Computed values

Crystal & Method & Hirshfeld charge on the Nb in the product [e] \\
\hline
gas-phase oxidative addition NbHCp2 + H2O → NbH2Cp2(OH) & ωB97X-D3(BJ) & 0.56 \\